With r2SCAN+rVV10, we obtain for B₂NOF₇ (P1) a shear modulus of elasticity of 9 GPa and a Young's modulus (Y) of 24 GPa.
Calculations on MnTiO₄ (Cmmm) with HSE06, on the structure from r2SCAN yield an electronic dielectric constant of 7.17.